Computed values

| compound | space group | case | theory | remark | result |
|---|---|---|---|---|---|
| orthorhombic Al4NbNi2Ru3(010) surface | Amm2, no. 38 | film thickness 6.3 Å | r2SCAN+rVV10 | - | vacuum work function 4.9 eV |
| monoclinic As5Ga5In2P2 | Cm, no. 8 | neutral vacancy on the Ga sublattice (site 5 of 5), 42 atoms per supercell, pure elements as reference | GGA-PBEsol | - | E_form 3.2 eV |
| HgBi2 | P-3m1 | (11-20) surface, 9.0 Å film | GGA-PBEsol | doubtful | vacuum work function 4.0 eV |
| γ-molybdenum monocarbide | P-6m2, no. 187 | substitutional Rh on the Mo site, 1/18 substitution | r²SCAN | - | ΔE_sub 1.9 eV |
| rhombohedral ClF2Na(10-10) surface | R-3m, no. 166 | film thickness 7.5 Å | GGA-PBEsol | - | surface energy σ 0.3 J m⁻² |
| tetragonal Al3NiPtRu | P4mm, no. 99 | - | HSE06 | doubtful: it includes the strain energy of another functional's geometry | heat of formation -1.0 eV atom⁻¹ |
| orthorhombic CuPd6Zn2 | Fmmm, no. 69 | neutral Cu-on-Pd antisite (next to 2 Cu, 8 Pd and 2 Zn), periodic cell with 27 atoms | r²SCAN | - | near-Fermi-level density of states (DOS, window half-width ≈ 0.4 eV) 0.473 states/eV per atom |
| monoclinic O3SnTi | Pm, no. 6 | substitutional Bi on the Sn site, 1/6 substitution | r²SCAN | - | ΔE_sub 1.0 eV |
| tetragonal InPd12Sc3 | P4/mmm, no. 123 | - | GGA-PBEsol | - | second-order elastic constant C33 217.1 GPa; second-order elastic constant C44 92.82 GPa; ν_VRH 0.334 |
| AlB2-type MgB2 | P6/mmm | Ti substituting for Mg, 1 in 8 | r2SCAN-L | - | ΔE_sub -2.0 eV |
| tetragonal Al2Ir2Mn2TaV | P-4m2, no. 115 | neutral Mn-on-vanadium antisite, periodic cell with 32 atoms | GGA-PBEsol | - | near-Fermi-level density of states (DOS, window half-width ≈ 0.4 eV) 0.328 states/eV per atom; spin polarisation in the vicinity of the Fermi level 19.01 %; net magnetic moment of the simulation cell (spin only) 1.909 μ_B; maximum local spin moment 2.546 μ_B |
| MoTa3 | - | (100)-oriented film, ~9 Å slab cut parallel to {110} of the cubic parent structure, with Cr occupying the outermost Mo sites | HSE06 | - | theoretical bandgap 0.0 eV |
| SnPtS2Se2 | C2/m | sheet, 2 layers | HSE06+D3 | - | ionization potential 6.2 eV |
| tetragonal CdK2S4Sn(001) surface | I-42m, no. 121 | film thickness 10.1 Å | r2SCAN+D3(BJ) | - | theoretical direct band gap 0.486 eV |
| Sr5Si4 | C2/m | - | r2SCAN+D3(BJ)-ATM | - | heat of formation -0.5 eV atom⁻¹ |
| tetragonal CrCuO3SSr2 | P4/nmm, no. 129 | - | HSE06 | - | unit-cell parameter a 3.901 Å; lattice parameter c 15.43 Å; D_calc 5.246 g/cm3; mean nearest-neighbor separation 2.185 Å; shortest nearest-neighbor distance 1.870 Å |
| InMnF3 | Ama2 | - | PBEsol+DMFT | not the ground state | theoretical bandgap 3.0 eV |
| hexagonal scandium monotelluride | P63/mmc, no. 194 | substitutional Cd on the Sc site, 1/16 substitution | HSE06 | - | near-Fermi-level density of states (DOS, window half-width ≈ 0.4 eV) 0.486 states/eV per atom |
| RuRh2 | I4/mmm | (001) surface, 11.3 Å film | LDA | doubtful: it includes the strain energy of another functional's geometry | surface energy σ 2.8 J m⁻² |
| tetragonal Co5GaMn4 | P4/mmm, no. 123 | substitutional Sn on the Ga site, 1/4 substitution | GGA-PBEsol | - | near-Fermi-level density of states (DOS, window half-width ≈ 0.4 eV) 0.776 states/eV per atom; spin polarisation in the vicinity of the Fermi level 71.01 %; net magnetic moment of the simulation cell (spin only) 65.48 μ_B; maximum local spin moment 2.763 μ_B |
| orthorhombic MgO4Zn3 | Cmcm, no. 63 | neutral vacancy on the Zn sublattice (site 1 of 2), periodic cell with 32 atoms | r²SCAN | - | avg. 1NN radial relaxation around the defect (+ outward, − inward) 0.227 Å; greatest distance moved by any host atom 0.304 Å |
| monoclinic AgAuPt8 | P2/m, no. 10 | - | vdW-DF-cx | doubtful: it includes the strain energy of another functional's geometry | Pt4Ag–Pt4Au mixing energy (R-3m endmembers as reference) -5.994 meV atom⁻¹ |
| tetragonal AuCoNSr2 | P4/mmm, no. 123 | substitutional Fe on the Au site, 1/6 substitution | HSE06 | doubtful: it includes the strain energy of another functional's geometry | ΔE_sub -0.3 eV |
| monoclinic AuI6Tl | C2/m, no. 12 | - | vdW-DF2 | - | conduction-band effective mass 0.30 m₀ |
| cubic AuCaPtSr(110) surface | F-43m, no. 216 | film thickness 10.2 Å | HSE06 | doubtful | near-Fermi-level density of states (DOS, window half-width ≈ 0.2 eV) 0.323 states/eV per atom |
| rhombohedral Al4Ir2Mn(0001) surface | R-3m, no. 166 | film thickness 13.4 Å | rev-vdW-DF2 | doubtful: it includes the strain energy of another functional's geometry | surface energy σ 1.8 J m⁻² |
| Ba6Os2N6O | R-3 | neutral Os vacancy, 30-atom cell | HSE06 | - | net magnetic moment of the simulation cell (spin only) 2 μ_B; maximum local spin moment 0.530 μ_B |
| monoclinic CaPb2SnTe4 | P2/m, no. 10 | - | r²SCAN | - | heat of formation -0.8 eV atom⁻¹ |
| rhombohedral Lu4O14TiZr3 | R-3m, no. 166 | - | HSE06 | - | median photon energy hν for optical transitions 9.899 eV |
| AuSbS2 | P-1 | (100) surface, 10.7 Å film | HSE12 | - | theoretical direct band gap 2.540 eV |
| rhombohedral CuGeNi2O6 | R3, no. 146 | - | r²SCAN | - | unit-cell parameter a 4.895 Å; lattice parameter c 13.54 Å; D_calc 6.197 g/cm3; mean nearest-neighbor separation 1.899 Å; average bond length from Ni to its 6 closest atoms 1.973 Å |
| tetragonal zinc silicate(101) surface | I-42m, no. 121 | film thickness 8.1 Å | HSE12 | - | E_vac − E_CBM 3.3 eV |